Simulation summary

Within PBEsol, Rh$_3$Pt$_3$Au$_2$Zn$_4$ (I4/mmm, #139) (-0.8% uniaxial strain along [001]) (remark: without LO-TO splitting) is found to have a top zone-centre optical mode of 245 1/cm.
Within PET-OMat-S (machine-learned potential), SrPdAl$_3$ (I4mm, #107) (+3.38% shear strain between [001] and [110]) (remark: without LO-TO splitting) is found to have a top zone-centre optical mode of 292 1/cm.